Computed values

## Sc4AlSeS2 (space group P2/m)
HSE06 results
electronic density of states near the Fermi level (within about 0.4 eV): 0.322 states/eV per atom

## Li2Tl (space group Cmcm), In substituting for Tl, 1 in 12
SOGGA results
substitution energy: -0.11 eV

## VAl5 (space group P6322), (10-10) surface, 12.6 Å film
LDA results
remark: doubtful: it includes the strain energy of another functional's geometry
E_surf: 1.83 J/m^2

## Co2NiAl4 (space group R3m)
SevenNet-l3i5 (machine-learned potential) results
remark: without LO-TO splitting
highest phonon wavenumber at q = 0 (without LO–TO splitting): 409 1/cm

## trigonal BaCuTeO6 (space group P312), (11-20) surface, d_slab = 5.1 Å
GGA-PBEsol results
electronic density of states near the Fermi level (within about 0.2 eV): 1.175 states/eV per atom

## YTaN2 (space group R-3m), (10-10) surface, 4.6 Å film
r²SCAN results
E_surf: 2.19 J/m^2

## CoAlCl6, atomically thin sheet
LDA results
CBM depth below vacuum: 5.58 eV

## hexagonal CaLa2Ag6 (space group P6/mmm), neutral Ag_i, 27-atom supercell, elemental reference states
r2SCAN+SOC results
defect formation enthalpy ΔHf: 0.27 eV

## monoclinic Cr2AsPS8 (space group Cm)
r2SCAN+rVV10 results
calculated density: 3.126 g/cm^3
avg. NN distance rNN: 2.158 angstrom
unit cell dimension a: 11.08 angstrom
unit-cell edge length b: 7.269 angstrom
lattice constant c: 6.152 angstrom
angle between the a and c axes of the conventional cell: 91.57 degrees

## cubic LaAuSn (space group F-43m), (110) surface, d_slab = 9.7 Å
HSE06 results
calculated band gap: 0.35 eV

## orthorhombic ScAu2Si (space group Cmcm), (001) surface, d_slab = 10.4 Å
HSE06 results
remark: doubtful: it includes the strain energy of another functional's geometry
E_surf: 1.55 J/m^2

## monoclinic Sr4Cu4Si7Ge (space group Cm)
r²SCAN results
formation energy: -0.39 eV atom⁻¹

## BaCdS2 (space group Pnma), (001) surface, 6.9 Å film
r²SCAN results
remark: doubtful: it includes the strain energy of another functional's geometry
E_surf: 0.55 J/m^2

## TiVSn2S8 (space group C2/m), neutral V interstitial, 24-atom cell
r²SCAN results
net magnetic moment of the simulation cell (spin only): 6.947 Bohr magnetons
highest spin moment of any atom: 2.413 Bohr magnetons

## Pt5GaP (space group P4/mmm), Cd substituting for Ga, 1 in 4
r²SCAN results
electronic density of states near the Fermi level (within about 0.4 eV): 0.230 states/eV per atom

## TiRhCu4 (space group F-43m), Hf substituting for Ti, 1 in 4
GGA-PBEsol results
electronic density of states near the Fermi level (within about 0.4 eV): 0.627 states/eV per atom

## monoclinic Sr2Cu2HfSe5 (space group C2/m), (010) surface, d_slab = 4.0 Å
rev-vdW-DF2 results
remark: doubtful: it includes the strain energy of another functional's geometry
E_surf: 0.52 J/m^2

## orthorhombic IrBiS (space group Pca2_1), Sn_Bi, 1-in-8 replacement
r2SCAN+SOC results
remark: doubtful: it includes the strain energy of another functional's geometry
substitution energy: -0.17 eV

## tetragonal LaRuNiGa2 (space group P4/nmm), (100) surface, d_slab = 6.5 Å
HSE06 results
calculated band gap: 0.00 eV

## WP2 (space group C2/m), Bi substituting for P (6-fold site), 1 in 24
PET-OMat-S (machine-learned potential) results
substitution energy: 3.09 eV

## trigonal ZrPt3Se5Te3 (space group P3m1)
rVV10 results
electronic density of states near the Fermi level (within about 0.4 eV): 0.389 states/eV per atom

## Mo2SSe2Te, Sb_Se (site 2 of 2) in a sheet, 1-in-12 replacement
r2SCAN+D3(BJ)-ATM results
substitution energy: 2.06 eV

## monoclinic CaMgO4 (space group P2_1/c)
TASK results
remark: doubtful
effective mass of electrons: 2.57 mₑ

## Mg9InGa2 (space group P4/mmm), Si substituting for Ga, 1 in 8
r²SCAN results
substitution energy: 0.48 eV